{"compound": "hexagonal lanthanum(III) oxide", "space_group": "P3̄m1", "system": "N–N defect pair (NO–NO), charge +3, spin 1/2, on the O site with 4 La at a mean 2.39 Å and the O site with 4 La at a mean 2.39 Å, about Ci symmetry", "method": "DD-PBE0 on HSE06 geometries", "total net spin on lanthanum atoms [electrons]": 0.07, "total net spin on nitrogen atoms [electrons]": 0.83, "total net spin on oxygen atoms [electrons]": 0.10}